Computed values

Crystal	Symmetry	Functional	R2SCAN gap without the coupling [eV]
Ca₃Cs₄Cl₁₀	I4/mmm	r²SCAN	6.03
Sc₂CaSe₄	Fd3̄m	r²SCAN	1.98
RaSb2F12	C2	r²SCAN	5.98
CoYS₃	Pnma	r²SCAN	0.41
KCO₂N₅	P2₁/c	r²SCAN	3.08
K₇O₂ICl₂	I4/mmm	r²SCAN	1.32
α-quartz-type boron arsenate	-	r²SCAN	5.19
CeLi₂TeO₆	R3̄	r²SCAN	2.07
PtFr₂Po₂	Immm	r²SCAN	0.76
Sc₄O₄Se₃	Amm2	r²SCAN	0.90
BeNa₂Te₂	Ibam	r²SCAN	2.66
AlCsP₂S₇	C2	r²SCAN	2.96
ScAuCaTe₃	P2₁/m	r²SCAN	0.18
Al₃KCs₂F₁₂	R3̄m	r²SCAN	8.11
SnP₂Se₃S₃	R3	r²SCAN	1.04
KLaMo2O8	P-3m1	r²SCAN	4.60
C₁₀H₆CaN₄O₄	I4₁/amd	r²SCAN	3.37
SnPbNa₂F₆	R3	r²SCAN	4.17
BeNa₂Br₄	Pnma	r²SCAN	5.41
FeSb4	C2221	r²SCAN	0.45
LuB₃H₁₂	Fm3̄c	r²SCAN	5.14
yttrium calcium oxyborate (Ca₄YO(BO₃)₃)	Cm	r²SCAN	5.14
Hf₂Ba₅N₆	P1̄	r²SCAN	1.91
SrGeTe₃	P2₁/c	r²SCAN	0.63
V₅CdRb₄O₁₅Cl	P4	r²SCAN	2.41
Al₁₀ZnO₁₆	R3m	r²SCAN	5.33
TlNa₂Cl₅	Cmcm	r²SCAN	1.98
InNaSi₂O₆ pyroxene	-	r²SCAN	4.49
Ca4GeS5	I4	r²SCAN	2.46
C6H12N2O4Pd	P-1	r²SCAN	3.30
C₁₆H₁₆BrNO	P2₁	r²SCAN	3.65
ThAuNaSe₃	Cmcm	r²SCAN	1.70